First-principles data

Calculations on the recoil ejection of TiO from the surface of initially bare TiN(100), then modified (N replaced by 2 O: 2.8 per nm²) (kick along the outward normal to the group TiO as a whole, which has 3 Ti-N and 2 Ti-O bonds to the surface and whose Ti lies 1.64 Å below the highest atom, 0.71 nm² cell at 0 K) with RPBE on r2SCAN geometries (remark: not checked against measurements) yield an E_removal (neutral TiO to infinite separation, unrelaxed) of 5.91 eV.

Calculations on the recoil ejection of SiF from the surface of F-substituted Cl:Si(100)-(2×1) (3.4 F/nm² replacing Cl, originally one Cl per dimer atom) (whole SiF group kicked along the outward surface normal, 3 Si–Si bonds to the surface, group's Si atom 1.93 Å below the topmost atom, 1.18 nm² cell, 0 K) with HSE06 on r2SCAN geometries (remark: the same calculation in r2SCAN missed its lab check on differences between elements' cohesive energies) yield an E_removal (neutral SiF to infinite separation, unrelaxed) of 6.44 eV.

Calculations on the recoil ejection of Cl from the surface of Si0.5Ge0.5(100)(2×1) with one H at each end of every dimer, after taking up 4.9 × 10¹⁴ HCl/cm² (outermost Cl coordinated to 1 Si of the surface, kicked straight out along the normal, lateral cell area 1.22 nm², 0 K) with r2SCAN (remark: not checked against measurements) yield an energy to remove a neutral Cl atom to infinity without relaxation of 4.44 eV.

Calculations on the recoil ejection of O from the surface of bare monoclinic HfO2(-111) slab (kick 25° from the outward normal at a random open azimuth to the O atom, which has 2 O-Hf bonds to the surface and is outermost, 1.31 nm² cell at 0 K) with HSE06 on r2SCAN geometries (remark: not checked against measurements) yield an energy to remove a neutral O atom to infinity without relaxation of 9.53 eV.

With r2SCAN+rVV10 on r2SCAN geometries, we obtain for the recoil ejection of S from the surface of monolayer of WS2 (kick 25° from the outward normal at a random open azimuth to the S atom, which has 3 S-W bonds to the surface and is outermost, 1.39 nm² cell at 0 K) (remark: not checked against measurements) an energy to remove a neutral S atom to infinity without relaxation of 6.49 eV.

With PBEsol on r2SCAN geometries, we obtain for the recoil ejection of O(CH3) from the surface of α-cristobalite SiO2(101) with 4.9 OCH3 per nm² (outward momentum normal to the surface imparted to the entire O(CH3) moiety, attached via 1 O–Si bond with its O lying 1.83 Å beneath the topmost atom, 1.63 nm² simulation cell, 0 K) (remark: not checked against measurements) an E_removal (neutral O(CH3) to infinite separation, unrelaxed) of 5.58 eV.

With PBEsol on r2SCAN geometries, we obtain for the recoil ejection of NH from the surface of β-Si3N4(0001) with 6.0 Cl and 6.0 NH per nm² (center-of-mass impulse on NH along the outward normal, with its N atom 1.88 Å below the highest atom and 2 N-Si bonds to the substrate, cell area 1.50 nm², T = 0 K) (remark: not checked against measurements) an E_removal (neutral NH to infinite separation, unrelaxed) of 7.67 eV.

With r2SCAN+rVV10 on r2SCAN geometries, we obtain for the recoil ejection of C from the surface of bare 4H-SiC(11-20) (kick along the outward normal to the C atom, which has 3 C-Si bonds to the surface and is outermost, 1.07 nm² cell at 0 K) (remark: not checked against measurements) an energy to remove a neutral C atom to infinity without relaxation of 9.29 eV.